{"formula": "underdense amorphous InGaZnO4 of density 5.24 g/cm³", "case": "Ga atom (bonded to 3 O and 1 H; to 4 O without the defect; 1.90 Å from the defect) at an O vacancy holding two H (charge +2; as one H on metal and a hydroxyl; the missing O was bonded to 2 Ga and 1 Zn; nearest metals Ga at 1.7 Å, Ga at 1.9 Å, In at 4.0 Å, Ga at 4.0 Å and Zn at 4.2 Å)", "xc": "LAK on r²SCAN geometries", "remark": "such values missed their lab check; a learned potential made the glass", "quadrupole coupling C_Q of ⁷¹Ga [MHz]": 39.3}
{"formula": "amorphous Ga2O3", "case": "Ga atom (bonded to 5 O; 3.89 Å from the defect) at an O vacancy holding one H (charge +1; as H on metal; the missing O was bonded to 3 Ga; nearest metals Ga at 1.8 Å, Ga at 1.8 Å, Ga at 2.6 Å, Ga at 3.1 Å and Ga at 3.4 Å)", "xc": "HSE06 on r²SCAN geometries", "remark": "such values missed their lab check; a learned potential made the glass", "quadrupole coupling C_Q of ⁷¹Ga [MHz]": 11.0}
{"formula": "amorphous In-Ga-Zn-O (In:Ga:Zn = 1:3:2)", "case": "Ga atom (bonded to 4 O; 3.01 Å from the defect) at an O vacancy holding two H (charge 0; as two H on metals; the missing O was bonded to 2 Ga and 1 Zn; nearest metals Ga at 1.9 Å, Ga at 2.0 Å, Zn at 2.2 Å, Ga at 3.1 Å and Ga at 3.2 Å)", "xc": "LAK on r²SCAN geometries", "remark": "such values missed their lab check; a learned potential made the glass", "quadrupole coupling C_Q of ⁷¹Ga [MHz]": -18.5}
{"formula": "amorphous In-Ga-Zn oxide (In:Ga:Zn = 1:2:1)", "case": "Ga atom (bonded to 5 O; 3.58 Å from the defect) at an O vacancy holding two H (charge +2; as one H on metal and a hydroxyl; the missing O was bonded to 1 Ga and 3 Zn; nearest metals Zn at 1.8 Å, Zn at 1.9 Å, Zn at 2.1 Å, Ga at 2.4 Å and In at 3.4 Å)", "xc": "HSE06 on r²SCAN geometries", "remark": "such values missed their lab check; a learned potential made the glass", "quadrupole coupling C_Q of ⁷¹Ga [MHz]": 11.9}
{"formula": "non-crystalline In-Ga oxide of metal composition In:Ga = 1:1", "case": "Ga atom (bonded to 4 O at 1.78 to 1.93 Å), sample 3, generated by quenching, no defect introduced", "xc": "r²SCAN with semicore states", "remark": "such values missed their lab check; a learned potential made the glass; the sign means little, as η is near 1", "quadrupole coupling C_Q of ⁷¹Ga [MHz]": -23.0}